With HSE06@PBE, we obtain for C in Fd-3m a calculated band gap of 5.23 eV. In the lab, it shows a band gap of 5.45 eV (diamond).

Calculations on the (001) surface of Ti2VC3 in Immm (9.0 Å film) with DFT-LDA yield a density of states within about 0.2 eV of the Fermi level of 0.453 states/eV per atom.

With revPBE, we obtain for a hexagonal close-packed Tc(0001) slab (thickness t = 8.8 Å) a density of states within about 0.2 eV of the Fermi level of 0.715 states/eV per atom.

Calculations on Li2Mg in I4/mmm with vdW-DF-C09 yield a density of states within about 0.4 eV of the Fermi level of 0.477 states/eV per atom, a Drude plasma energy (mean over directions) of 6.997 eV, a Drude plasma energy (in the basal plane) of 7.163 eV, a Drude plasma energy (along c) of 6.652 eV, a resistivity times mean free path, ρλ (mean over directions) of 9.175 10⁻¹⁶ Ω m² and a resistivity times mean free path, ρλ (in the basal plane) of 8.809 10⁻¹⁶ Ω m².

Calculations on C_N (site 3 of 8) in ordered Ge1.5Si1.5N4 in Pm, #6 (substituted fraction x = 1/16) with DFT-LDA yield a net spin moment of the cell of 1 μB and a largest spin moment on one atom of 0.384 μB.

With PBE+D3(BJ), we obtain for an ordered Mg0.5Zn0.5Se(11-20) slab in R3m, #160 (thickness t = 8.2 Å) an ionization potential of 5.99 eV.

Calculations on an AlGaMgO4(11-20) slab in R3m, #160 (thickness t = 4.7 Å) with MS2 yield an ionization potential of 6.63 eV.

With DFT (PBEsol), we obtain for V_Y (q = 0) in YRh2 in Fd-3m, #227 (24-site supercell, μ_Rh at the Rh-rich limit) a formation energy of 1.13 eV.

Calculations on a CdPdO2(110) slab in Pmna, #53 (thickness t = 3.5 Å) with DFT (PBEsol) yield an electron affinity of 4.87 eV.

Calculations on TiNbCo6 in P4/mmm, #123 with DFT (PBEsol) yield a volume of 11.2 Å³ per atom.

With DFT (PBEsol), we obtain for a Hf2TiCN2(11-20) slab in P3m1, #156 (thickness t = 9.5 Å) a surface energy of 3.32 J/m².

Calculations on a TiO2(001) slab in Pnma, #62 (thickness t = 13.5 Å) with DFT (PBEsol) yield an electron affinity of 3.98 eV. In experiments on TiO2 (phase not stated), the electron affinity is 4.1 eV.